Computed values

- Fr$_{2}$TaSCl$_{5}$ (space group I4mm, No. 107): r2SCAN+rVV10 formation energy -1.94 eV per atom
- CrAl$_{5}$ (space group P6$_{3}$22, No. 182): DFT-r2SCAN formation energy -0.09 eV per atom
- Y$_{2}$CuZn$_{16}$ (space group R3m, No. 160): DFT-r2SCAN formation energy -0.28 eV per atom
- Ca2MoO4F (space group C2/m): r2SCAN+U formation energy -2.96 eV per atom
- Cs2Li2NbTe4 (space group C222): r2SCAN+rVV10 formation energy -1.00 eV per atom
- Y$_{2}$Ir$_{5}$GaB$_{2}$ (space group P4/mbm, No. 127): DFT-r2SCAN formation energy -0.80 eV per atom
- Mg$_{5}$Au$_{6}$Ga (space group Immm, No. 71): DFT-r2SCAN formation energy -0.53 eV per atom
- Sc$_{2}$NiPtGa$_{4}$ (space group Amm2, No. 38): DFT-r2SCAN formation energy -0.81 eV per atom
- ScNiAl4 (space group Pmma): DFT-r2SCAN formation energy -0.47 eV per atom
- NaPrFeH6 (space group P3m1): DFT-r2SCAN formation energy -0.38 eV per atom
- CoAuSe$_{2}$ (space group P2$_{1}$/m, No. 11): DFT-r2SCAN formation energy -0.26 eV per atom
- Ba3Gd2IrO9 (space group P-3m1): DFT-r2SCAN formation energy -2.74 eV per atom